Compound & Symmetry & Case & Method & Remark & Result \\
\hline
EuZn2Sb2 & P-3m1 & Ga substituting for Zn, under -2% of biaxial strain in the (0001) plane (on the ordered crystal's own axes), 1 in 12 & PBEsol & - & density of states within about 0.4 eV of the Fermi level 1.042 states/eV per atom; spin polarisation near the Fermi level 86.28 %; net spin moment of the cell 42.14 μB; largest spin moment on one atom 6.808 μB \\
ZrMo2ReS8 & Pmm2 & Bi substituting for Mo (site 2 of 2), 1 in 4 & BEEF-vdW & - & density of states within about 0.4 eV of the Fermi level 0.415 states/eV per atom \\
AuSnSb & F-43m & - & PBEsol & doubtful & density of states within about 0.4 eV of the Fermi level 0.474 states/eV per atom \\
PtSTe & C2/m & neutral interstitial O atom, 36-atom simulation cell & HSE06+D3(BJ) & - & density of states within about 0.4 eV of the Fermi level 0.121 states/eV per atom \\
MgIrZn₂O₆ & R3 & neutral interstitial Li atom, 40-atom simulation cell & HSE06 & - & density of states within about 0.4 eV of the Fermi level 0.338 states/eV per atom \\
Mg₂Sc₂CoPd₇Ga₄ & C2 & mid pair & r2SCAN & - & density of states within about 0.4 eV of the Fermi level 0.431 states/eV per atom; spin polarisation near the Fermi level -5.77 %; net spin moment of the cell 3.5 μB; largest spin moment on one atom 1.668 μB; interaction energy of the pair (negative for attraction) 0.033 eV \\
MnP-type platinum silicide & - & Cu incorporated on the Pt sublattice, 12.5% Cu-doped & PBEsol & - & density of states within about 0.4 eV of the Fermi level 0.262 states/eV per atom \\
Cu2GeTe3 & Cc & neutral H interstitial, 36-atom cell & r²SCAN+SOC & - & density of states within about 0.4 eV of the Fermi level 0.231 states/eV per atom \\
Ba₆PtAs₂ & P-1 & - & HSE06 & - & density of states within about 0.4 eV of the Fermi level 0.530 states/eV per atom \\
Co₃Al & Fm-3m & - & WC & - & density of states within about 0.4 eV of the Fermi level 1.187 states/eV per atom; spin polarisation near the Fermi level -64.58 %; largest spin moment on one atom 1.729 μB \\
ScAg3Al2 & P63/mmc & Hf substituting for Sc, 1 in 6 & HSE06 & - & density of states within about 0.4 eV of the Fermi level 0.343 states/eV per atom \\
Ba4CaSn3O12 & Im-3m & neutral Sn vacancy, 40-atom cell & HSE06 & - & density of states within about 0.4 eV of the Fermi level 0.678 states/eV per atom \\
Ge₁₃C & I-4m2 & - & GFN1-xTB (tight binding) & - & density of states within about 0.4 eV of the Fermi level 0.093 states/eV per atom \\
Zr₁₀CrSb₄As & C2 & - & AM05 & - & density of states within about 0.4 eV of the Fermi level 0.872 states/eV per atom \\
TiGa₆ & P6₃/mmc & Mg incorporated on the Ti sublattice, 1 out of 6 & r2SCAN & - & density of states within about 0.4 eV of the Fermi level 0.341 states/eV per atom \\
Ba₂AuZn₃ & Fmmm & neutral Ba vacancy (next to 2 Au and 10 Zn), 36-atom simulation cell & HSE06 & - & density of states within about 0.4 eV of the Fermi level 0.583 states/eV per atom \\
Hf₂RuGe₂ & P4/mbm & neutral Ru vacancy, 30-atom simulation cell & r²SCAN+SOC & - & density of states within about 0.4 eV of the Fermi level 0.332 states/eV per atom \\
TaW5Mo4 & P4/mmm & - & PBEsol & - & density of states within about 0.4 eV of the Fermi level 0.519 states/eV per atom \\
Ag5Cu4 & I4mm & - & HSE06 & - & density of states within about 0.4 eV of the Fermi level 0.235 states/eV per atom \\
Ca₂Cu₄AlGe₃ & C222 & Co incorporated on the Cu sublattice (site 2 of 3), 1 out of 12 & PBEsol & - & density of states within about 0.4 eV of the Fermi level 0.433 states/eV per atom; spin polarisation near the Fermi level -1.98 %; net spin moment of the cell 0.519 μB; largest spin moment on one atom 0.411 μB \\
PdAgF₄ & C2/c & Se incorporated on the F sublattice (2-fold site), 1 out of 16 & LDA & - & density of states within about 0.4 eV of the Fermi level 0.333 states/eV per atom \\
Nb₂O₂F₃ & C2/c & N incorporated on the O sublattice, 1 out of 8 & r2SCAN & - & density of states within about 0.4 eV of the Fermi level 0.326 states/eV per atom \\
PtCu₃Al & R3m & neutral Pt-on-Cu antisite defect (next to 3 Al, 6 Cu and 3 Pt), 35-atom simulation cell & PBEsol & - & density of states within about 0.4 eV of the Fermi level 0.393 states/eV per atom \\
YCu₄Ga₈ & C2/m & - & HSE06 & - & density of states within about 0.4 eV of the Fermi level 0.232 states/eV per atom \\